Simulation summary

[HSE06] Nb3ZrC2N2 (P3m1): ΔH_f = -0.75 eV/atom
[r²SCAN+rVV10] double perovskite Ba2ScTaO6 (Fm-3m): ΔH_f = -3.58 eV/atom
[TPSSh] Ga2SiTe (I-42d): theoretical smallest direct gap = 1.537 eV
[HSE06+D3(BJ)] Ti2CCl2 MXene: volume per atom = 14.6 Å^3/atom
[HSE06] MgZrIrAl (F-43m): unit-cell edge length a = 6.404 Å, ρ = 8.467 g/cm^3, mean NN distance = 2.773 Å, Zr–neighbour distance averaged over the 8 closest atoms = 2.773 Å
[BEEF-vdW] TiPd2In (Fm-3m): ΔH_f = -0.53 eV/atom
[PET-OMAD-S (machine-learned potential)] Ga2BaTe4 (P4/nbm) (remark: without LO-TO splitting): highest Γ-point phonon frequency = 223 cm^-1
[PBEsol] Fe2Ni3Ag (P4/mmm): minimum optical phonon frequency ω_min at the Γ point (imaginary modes negative) = 87.90 cm^-1
[LDA] Nb2YKCs2O8 (P3m1) (remark: doubtful): harmonic average of the effective mass of holes over crystal directions = 3.264 m_e
[HSE12s] Hg2PdY3 (P-3m1): near-Fermi-level density of states (DOS, window half-width ≈ 0.2 eV) = 0.442 states/eV per atom
[BEEF-vdW] Sc2ZnAl (Pmma): near-Fermi-level density of states (DOS, window half-width ≈ 0.2 eV) = 0.709 states/eV per atom
[HSE06] SnZrCa2N4 (P2/m), at 6 GPa: unit-cell edge length a = 5.661 Å, cell length b = 3.252 Å, cell length c = 5.855 Å, ρ = 5.662 g/cm^3, mean NN distance = 2.268 Å, smallest first-neighbour distance of calcium = 2.418 Å